Computed values

compound & space group & case & functional & remark & result \\
\hline
interstitial hydrogen just below the copper (110) surface & - & H areal density 1.8 nm⁻², energetically preferred site in the top 2.15 Å of the solid & rev-vdW-DF2 & this method missed its lab check on pure metals & absorption energy (H taken from gaseous ½ H2, negative if exothermic) 0.45 eV; energy relative to H on the surface 0.53 eV \\
wurtzite-type GaN with magnesium substituted on 33.3% and tantalum on 16.7% of the cation sites & - & zero stress, one Ga24Mg16Ta8N48 special quasirandom structure (SQS) & DFT-HSE06 & not checked against measurements & lattice constant a 3.307 Å; lattice constant c 5.202 Å \\
adlayer of Cp on Si-terminated PtSi(011) (axes b < a < c) & - & slab cell with a surface area of 1.58 nm² & r²SCAN+rVV10//rev-vdW-DF2 & not checked against measurements & mean formation energy per adsorbate (0.6 per nm², against CH4(g) and H2(g)) 5.26 eV; mean formation energy per adsorbate (1.3 per nm², against CH4(g) and H2(g)) 5.24 eV; mean formation energy per adsorbate (1.9 per nm², against CH4(g) and H2(g)) 5.28 eV; mean formation energy per adsorbate (2.5 per nm², against CH4(g) and H2(g)) 5.30 eV; mean formation energy per adsorbate (3.2 per nm², against CH4(g) and H2(g)) 5.46 eV; mean formation energy per adsorbate (3.8 per nm², against CH4(g) and H2(g)) 5.55 eV \\
beta-gallium(III) oxide & - & Va_Ga-mediated Zn_Ga diffusion, path: the lowest for long-range travel along one line, charge -4 & DFT-PBEsol & the pair may not be bound; a rival form or path lies close; not checked against measurements & lowest principal value of the saddle's elastic dipole less the ground state's orientation average (positive if it expands the crystal) -7.8 eV; middle principal value of the saddle's elastic dipole less the ground state's orientation average (positive if it expands the crystal) -0.1 eV; highest principal value of the saddle's elastic dipole less the ground state's orientation average (positive if it expands the crystal) 13.6 eV \\
amorphous multicomponent oxide with In, Ga and Zn cations in a mole ratio of 1:1:2 & - & O atom (of a hydroxyl; neighbours Zn at 2.03 Å (which has 4 O), Zn at 2.17 Å (3 O), In at 2.22 Å (6 O); H at 0.971 Å; 0.97 Å from the defect) at interstitial H (charge -1; as a hydroxyl; nearest metals Zn at 2.3 Å, Zn at 2.4 Å, In at 2.5 Å, Zn at 2.8 Å and Zn at 3.1 Å) & DFT-r2SCAN & such values missed their lab check; a learned potential made the glass; metals trap two of the electrons, and in HSE06 such forms are almost never as stable as charge +1 & quadrupole coupling C_Q of ¹⁷O -5.83 MHz; field-gradient asymmetry η 0.43 \\
gas-phase ion-pair formation e⁻ + C5F10O → (CF3)2CFCO⁻ (as loosely held pieces) + CF3⁺ + e⁻ & - & parent molecule: perfluoro(3-methyl-2-butanone) & r²SCAN-D4//ωB97X-D3(BJ) & not checked against measurements & thermochemical threshold energy at 0 K 10.02 eV \\
amorphous InGaZnO4 of low density (5.53 g/cm³) & - & O atom (bonded to 3 Ga; 3.75 Å from the defect) at interstitial H (charge -1; as H on metal; nearest metals Zn at 1.7 Å, In at 1.9 Å, Ga at 3.1 Å, Ga at 3.4 Å and Zn at 3.4 Å) & LAK on r²SCAN geometries & such values missed their lab check; a learned potential made the glass; usually not the lowest form at this charge & quadrupole coupling C_Q of ¹⁷O 4.28 MHz \\
Si(110), with one H on each top Si atom & - & O atom (in C5H9O2; bonded to C, and to Si of the surface; accepting an H bond from O) of reacted acetylacetone (enol) (turned into C5H9O2 (with H from the slab, on Si)), coverage 0.80 per nm² & PBEsol ΔSCF on r²SCAN+rVV10 geometries & not checked against measurements; other products may be lower & core-level O 1s binding-energy shift (relative to O bonded to C in gaseous Hacac) -1.05 eV \\
gas-phase dissociation SiI(OMe)3 → SiI(OMe)2 + OCH3 & - & - & B2GP-PLYP-D3(BJ)//ωB97X-D3(BJ) & not checked against measurements & bond dissociation energy at 0 K 5.09 eV \\
Ru(0001), with a full layer of H in fcc hollows & - & reaction Ru(EtCp)2 → Ru(EtCp)* + EtCp* (Ru(EtCp)2 = bis(ethylcyclopentadienyl)ruthenium), 1.01 nm² cell, gas at 10 Pa & transition-state theory on rev-vdW-DF2//r²SCAN+rVV10 & this method missed its lab check on sticking probabilities; another reaction may be faster; crowded by its periodic images; the product can fall back, so it assumes a further step that takes 1 s; the saddle may be that of another motion; with estimated vibrations & log10 of the net rate per site in s⁻¹, ignoring competing reactions (150 °C) -15.5; log10 of the net rate per site in s⁻¹, ignoring competing reactions (250 °C) -14.7; log10 of the net rate per site in s⁻¹, ignoring competing reactions (350 °C) -14.6; log10 of the net rate per site in s⁻¹, ignoring competing reactions (450 °C) -14.5 \\
transition state of the gas-phase oxidative addition Ir(acac)(CO)2 + HI → IrH(acac)I(CO)2 & - & singlet path; acac: acetylacetonate & ωB97X-D3(BJ) & - & I-H distance (breaking bond) 1.95 Å; I-H Mayer bond order (breaking bond) 0.47; Ir-I distance (forming bond) 2.96 Å; Ir-I Mayer bond order (forming bond) 0.42; Ir-H distance (forming bond) 1.64 Å; Ir-H Mayer bond order (forming bond) 0.53 \\
amorphous multicomponent oxide with In, Ga and Zn cations in a mole ratio of 4:1:1 & - & O atom (neighbours Zn at 1.94 Å (which has 4 O), Zn at 2.00 Å (4 O), Zn at 2.16 Å (5 O), In at 2.18 Å (6 O); H at 2.21 Å; 2.21 Å from the defect) with the most spin in its sphere at interstitial H (charge 0; as H on metal; nearest metals Zn at 1.7 Å, In at 2.7 Å, In at 2.7 Å, In at 2.8 Å and In at 3.0 Å) & DFT-r2SCAN & a learned potential made the glass; this form is never the stable one in HSE06 & net s spin on the atom (in its PAW sphere) 0.007 electrons; net p spin on the atom (in its PAW sphere) 0.232 electrons \\
TiSi2 & Fddd & Pd on Ti's site & DFT-r2SCAN & - & Bader charge of Pd -0.63 e; magnetic moment of Pd 0.0 μB; relaxation volume -0.6 Å³; shortest Pd-Si distance 2.57 Å; shortest Pd-Ti distance 3.21 Å \\
heavily zinc-doped InAs (F-43m, 1.1×10²¹ dopant atoms/cm³ on 6.25% of the indium sites) & - & periodic doping, neutral charge state, lattice vectors held at pristine r2SCAN+rVV10 values, SOC off & HSE06 on r²SCAN geometries & this method missed its lab check & rise of the absorption edge 0.574 eV; optical effective mass of the holes 0.477 m_e; unscreened plasma energy 1.79 eV \\
Bi_O in free-standing monolayer BiOCl & - & - & rev-vdW-DF2 & the same atoms are lower as another defect; one charge is never the lowest in HSE06 (negative U); such values missed their lab check & transition level above valence band (+1/0) 2.03 eV; transition level below conduction band (+1/0) 0.72 eV; transition level relative to the vacuum level (+1/0) -5.63 eV; transition level above valence band (0/-1) 1.77 eV; transition level below conduction band (0/-1) 0.98 eV; transition level relative to the vacuum level (0/-1) -5.89 eV \\
the gas-phase reaction Ta(NtBu)(NEt2)3 → Ta(NtBu)H(NEt2)2 + EtN=CHMe & - & - & r²SCAN-D4//PBE0-D3(BJ) & not checked against measurements & reaction enthalpy at 298 K 163.8 kJ/mol \\
gaseous IrF3Cl & - & name: chlorotrifluoroiridium & ωB97X-D3(BJ) & - & shortest Ir-F distance (center to ligand) 1.839 Å; longest Ir-F distance (center to ligand) 1.857 Å; Ir-Cl distance 2.181 Å; smallest Cl-Ir-F angle 92 degrees; largest Cl-Ir-F angle 180 degrees; smallest F-Ir-F angle 88 degrees \\
amorphous multicomponent oxide with In, Ga and Zn cations in a mole ratio of 2:3:1 & - & In atom (neighbours O at 2.05, 2.09, 2.13, 2.34 and 2.38 Å; nearest metal Ga at 3.18 Å; 2.23 Å from the defect) at an O vacancy (charge +1; the missing O was bonded to 2 In and 2 Ga; nearest metals Ga at 1.8 Å, Ga at 2.1 Å, In at 2.2 Å, In at 2.5 Å and Zn at 3.3 Å) & HSE06 on r²SCAN geometries & not checked against measurements; a learned potential made the glass; this method's Ga and In couplings were 30 to 70% too small in two measured radicals; the isotropic part lacks core polarization; this form is never the stable one in HSE06 & isotropic ¹¹⁵In hyperfine coupling 167 MHz; principal ¹¹⁵In hyperfine value (smallest in size) 158 MHz; principal ¹¹⁵In hyperfine value (middle in size) 160 MHz; principal ¹¹⁵In hyperfine value (largest in size) 182 MHz \\
an N dangling bond (backed by two Si) near the interface of Si3N4 on Si(001) & - & 0.7 Å into the Si from interface 1 & DFT-HSE06 & one site in one model & net spin moment (charge state -1) 0.00 μB; length of the N atom's shortest bond, to Si (charge state -1) 1.63 Å; intrinsic atomic orbital (IAO) charge of the N atom (charge state -1) -1.16 e \\
the reaction CH3C* → CH2C* + H* on Al-terminated γ-TiAl(110) & - & - & optB88-vdW//rev-vdW-DF2 & not checked against measurements & reaction energy (each species adsorbed separately) 0.00 eV \\
amorphous In-Ga-Zn oxide (In:Ga:Zn = 4:2:3) & - & metal with a share of the trapped electrons at an O vacancy holding one H (charge -1; with two electrons trapped on metals) & LAK ΔSCF on r²SCAN geometries & not checked against measurements; a learned potential made the glass; most sites may ionize in a larger cell; some sites include a lasting rearrangement of the glass; most sites are probably less stable than at charge +1 & scatter (1σ) of the core-level In 3d binding-energy shift (over 18 sites where that is In) 0.30 eV \\
1T-HfS2 & P-3m1 & Ru on Hf's site & DFT-HSE06 & - & emission width at 300 K (electron capture at charge 0) 0.33 eV \\
freestanding ZrO2 membrane with (110) faces and 6 cation layers, derived from the tetragonal P42/nmc polymorph & - & indexed with a = 3.6 Å, b = 3.6 Å, c = 5.2 Å, coverage of 1 HF per 26 Å² on each surface & one-shot HSE06 on r²SCAN+rVV10 orbitals and geometries & not checked against measurements; it may have no barrier to the lower form; sensitive to the arrangement of H; only metastable; the k-mesh can miss a band edge & ionisation energy (mean of both faces) 8.51 eV; electron affinity (mean of both faces) 2.91 eV; theoretical band gap (counting any surface states) 5.61 eV \\
β-silicon nitride & P6_3/m, No. 176 & H_i–Si_N center, charge -1, spin 1/2, on the N site with 3 Si at a mean 1.74 Å, about C1 symmetry, nucleus: Si with 3 N at 1.77 to 1.78 Å and 1 Si at 2.22 Å, 2.22 Å from the atom with the most spin & r²SCAN on HSE06 geometries & this charge is never the stable one & net spin on the atom (in its Voronoi cell) 0.203 electrons \\